Computed values

LAK on r²SCAN geometries gives a Ga atom (bonded to 4 O; 3.07 Å from the defect) at an O vacancy (charge +2; the missing O was bonded to 2 Ga and 1 Zn; nearest metals Zn at 2.8 Å, Ga at 3.0 Å, Ga at 3.1 Å, Ga at 3.1 Å and Zn at 3.1 Å) in underdense amorphous InGaZnO4 of density 5.24 g/cm³ (remark: such values missed their lab check; a learned potential made the glass; includes a lasting rearrangement of the glass) a NQCC C_Q for Ga-71 of 22.4 MHz.